[r²SCAN] R8 Ge: density of states N(E) averaged over approximately EF ± 0.4 eV = 0.092 states/eV per atom
[PBE] AgCuNiSn in Pm, In substituting for Ag (next to 2 Ag, 2 Cu, 4 Ni and 4 Sn), 25% In: density of states N(E) averaged over approximately EF ± 0.4 eV = 0.412 states/eV per atom
[r²SCAN] pyrite-type OsS₂ in Pa-3, No. 205, substitutional chlorine impurity at the sulfur site, 1 of 32 replaced (remark: doubtful: the average over energy may be far from the value at the Fermi level itself, and can even change the other way): density of states N(E) averaged over approximately EF ± 0.4 eV = 0.052 states/eV per atom
[r²SCAN] Pd (remark: doubtful: the average over energy may be far from the value at the Fermi level itself, and can even change the other way): density of states N(E) averaged over approximately EF ± 0.4 eV = 1.511 states/eV per atom
[LAK] Cu3Au-type TiZn₃: density of states N(E) averaged over approximately EF ± 0.4 eV = 0.629 states/eV per atom
[PBEsol] monoclinic Ge₃Ni₄Si in Pm, No. 6, substitutional aluminum impurity at the germanium site (site 3 of 3), Al doping level: 16.7%: density of states N(E) averaged over approximately EF ± 0.4 eV = 0.304 states/eV per atom
[PBE] K2RuMoO6 in P4/mmm (remark: doubtful): density of states N(E) averaged over approximately EF ± 0.4 eV = 0.325 states/eV per atom
[TPSS] orthorhombic tungsten iridium oxide (WIrO₄) in Cmmm, No. 65, neutral interstitial hydrogen, periodic cell with 24 atoms: density of states N(E) averaged over approximately EF ± 0.4 eV = 0.264 states/eV per atom